Calculated properties

When Ir1 La3 Mg3 Pt2 (P-62m) is calculated with r2SCAN meta-GGA, the second-order elastic constant C11 is 99.3 GPa, the second-order elastic constant C12 is 58.0 GPa, the second-order elastic constant C13 is 66.9 GPa, the second-order elastic constant C33 is 116 GPa and the second-order elastic constant C44 is 35.3 GPa.

When Ag2 Ba1 Se4 Te1 (I222) is calculated with r2SCAN+rVV10 (remark: elastically unstable), the second-order elastic constant C11 is 58.1 GPa, the second-order elastic constant C12 is 31.9 GPa, the second-order elastic constant C13 is 24.8 GPa, the second-order elastic constant C22 is 46.2 GPa, the second-order elastic constant C23 is 22.0 GPa and the second-order elastic constant C33 is 42.1 GPa.

We ran r2SCAN meta-GGA on Cr1 Ir1 Rh1 W1 (Pmmm) and found that its second-order elastic constant C44 is 233 GPa, its second-order elastic constant C55 is 198 GPa and its second-order elastic constant C66 is 212 GPa.

When Ir1 Ni1 Zr2 (Pmn21) is calculated with r2SCAN meta-GGA, the second-order elastic constant C11 is 231 GPa, the second-order elastic constant C12 is 132 GPa, the second-order elastic constant C13 is 155 GPa, the second-order elastic constant C22 is 167 GPa, the second-order elastic constant C23 is 160 GPa and the second-order elastic constant C33 is 231 GPa.

We ran r2SCAN meta-GGA on C3 N4 O1 Ti8 (R-3m) and found that its second-order elastic constant C11 is 532 GPa, its second-order elastic constant C12 is 142 GPa, its second-order elastic constant C13 is 152 GPa, its second-order elastic constant C33 is 525 GPa, its second-order elastic constant C44 is 204 GPa and its second-order elastic constant C14 is -12.1 GPa.

When C8H14F2O5 (P-1) is calculated with r2SCAN+rVV10, the second-order elastic constant C45 is 1.7 GPa, the second-order elastic constant C46 is 2.3 GPa and the second-order elastic constant C56 is 1.7 GPa.

When LaCu3Cr4O12 (Im-3) is calculated with r2SCAN+U, the second-order elastic constant C11 is 407 GPa, the second-order elastic constant C12 is 131 GPa and the second-order elastic constant C44 is 115 GPa.

When Cu2 Fe1 Sc8 (C2/m) is calculated with r2SCAN meta-GGA, the second-order elastic constant C46 is 4.8 GPa.

When WRhPt2 (Pmmn) is calculated with r2SCAN meta-GGA, the second-order elastic constant C11 is 519 GPa, the second-order elastic constant C12 is 199 GPa, the second-order elastic constant C13 is 218 GPa, the second-order elastic constant C22 is 510 GPa, the second-order elastic constant C23 is 208 GPa and the second-order elastic constant C33 is 483 GPa.

When Fe2Ni8Ir (C2/m) is calculated with r2SCAN meta-GGA, the second-order elastic constant C46 is 3.1 GPa.

When Cr1 F5 S1 Zn1 (P1) is calculated with r2SCAN+U, the second-order elastic constant C45 is 1.0 GPa, the second-order elastic constant C46 is 7.1 GPa and the second-order elastic constant C56 is 5.0 GPa.

When Ca1 Ga1 Ir2 La1 (Imm2) is calculated with r2SCAN meta-GGA, the second-order elastic constant C44 is 23.4 GPa, the second-order elastic constant C55 is 34.9 GPa and the second-order elastic constant C66 is 49.2 GPa.

When Mo1 Nb1 Te4 (Pm) is calculated with r2SCAN+rVV10, the second-order elastic constant C46 is 3.5 GPa.

When Hf5NbRh4 (P4/mmm) is calculated with r2SCAN meta-GGA, the second-order elastic constant C11 is 214 GPa, the second-order elastic constant C12 is 199 GPa, the second-order elastic constant C13 is 123 GPa, the second-order elastic constant C33 is 258 GPa, the second-order elastic constant C44 is 58.3 GPa and the second-order elastic constant C66 is 63.9 GPa.

When C6H4BrNO2Pb (C2/c) is calculated with r2SCAN+rVV10, the second-order elastic constant C44 is 11.2 GPa, the second-order elastic constant C55 is 8.7 GPa, the second-order elastic constant C66 is 13.0 GPa, the second-order elastic constant C15 is -3.1 GPa, the second-order elastic constant C25 is -5.8 GPa and the second-order elastic constant C35 is -1.5 GPa.

When In1 O6 Rb1 Se2 (Pnma) is calculated with r2SCAN meta-GGA, the second-order elastic constant C44 is 19.0 GPa, the second-order elastic constant C55 is 25.9 GPa and the second-order elastic constant C66 is 23.3 GPa.

When Nb1 O1 Sc3 (Pm-3m) is calculated with r2SCAN meta-GGA, the second-order elastic constant C11 is 144 GPa, the second-order elastic constant C12 is 86.8 GPa and the second-order elastic constant C44 is 73.6 GPa.

When NaYP2O7 (sodium yttrium diphosphate) (P21) is calculated with r2SCAN meta-GGA, the second-order elastic constant C11 is 108 GPa, the second-order elastic constant C12 is 31.4 GPa, the second-order elastic constant C13 is 31.8 GPa, the second-order elastic constant C22 is 57.9 GPa, the second-order elastic constant C23 is 2.3 GPa and the second-order elastic constant C33 is 78.7 GPa.

We ran r2SCAN+U on F3 O5 V3 (Cc) and found that its second-order elastic constant C11 is 138 GPa, its second-order elastic constant C12 is 21.5 GPa, its second-order elastic constant C13 is 34.0 GPa, its second-order elastic constant C22 is 85.0 GPa, its second-order elastic constant C23 is 28.1 GPa and its second-order elastic constant C33 is 144 GPa.

When Al1 Te5 Y6 (C2/m) is calculated with r2SCAN+rVV10, the second-order elastic constant C46 is 19.7 GPa.

When Ag2 Pr1 Si2 (I4/mmm) is calculated with r2SCAN meta-GGA, the second-order elastic constant C11 is 172 GPa, the second-order elastic constant C12 is 54.1 GPa, the second-order elastic constant C13 is 72.2 GPa, the second-order elastic constant C33 is 169 GPa, the second-order elastic constant C44 is 76.0 GPa and the second-order elastic constant C66 is 53.9 GPa.

We ran r2SCAN+rVV10 on Sr(HSeO3)2 (strontium hydrogen selenite) (P-1) and found that its second-order elastic constant C24 is 10.2 GPa, its second-order elastic constant C25 is -2.9 GPa, its second-order elastic constant C26 is -3.3 GPa, its second-order elastic constant C34 is 7.1 GPa, its second-order elastic constant C35 is 3.2 GPa and its second-order elastic constant C36 is 3.2 GPa.

We ran r2SCAN meta-GGA on kesterite Cu2ZnSnSe4 (I-4) and found that its second-order elastic constant C16 is 0.2 GPa.

When C4 K1 La1 N8 Si1 (P21212) is calculated with r2SCAN meta-GGA, the second-order elastic constant C11 is 51.3 GPa, the second-order elastic constant C12 is 65.4 GPa, the second-order elastic constant C13 is 17.5 GPa, the second-order elastic constant C22 is 135 GPa, the second-order elastic constant C23 is 33.1 GPa and the second-order elastic constant C33 is 77.5 GPa.